DFT results

otherwise H-passivated 4H-SiC(0001) surface with bilayer-high steps, reaction AlCl3(g) → AlCl2* + Cl* (dissociative adsorption) at two neighbouring atoms of a step's edge (bare C and bare C), 2.62 nm² cell by r2SCAN+rVV10 → r(Al-C), bond formed, in the product geometry 2.02 Å, r(Cl-C), bond formed, in the product geometry 1.83 Å